Ba₃In₂O₅Te in P4/mmm; r²SCAN shifted to the HSE06 gap; refractive index at long wavelengths: 2.24; electronic permittivity: 5.03; refractive index at 589 nm: 2.41; birefringence at long wavelengths: 0.071; birefringence at 589 nm: 0.281; onset of direct absorption at 1 per μm: 2.00 eV
ZrCo3Ge2 in C2/m; r2SCAN; calculated band gap: 0.00 eV